Crystal	Space group	System	Theory	Result
tetragonal Zr3TiRh4	P4/mmm	point defect Na_Zr (12-fold site), 1-in-12 replacement	GGA-PBEsol	substitution energy 1.6 eV
(11-20) rhombohedral potassium tantalate surface	R-3	thickness t = 8.1 Å	r²SCAN	surface energy γ 0.6 J/m2
(110) monoclinic LaPtGeSi surface	P2_1/m	thickness t = 9.0 Å	GGA-PBEsol	surface energy γ 1.5 J/m2
monoclinic ZnGa2Se3Te	C2	-	LDA	hole eff. mass (directional harmonic avg.) 0.239 mₑ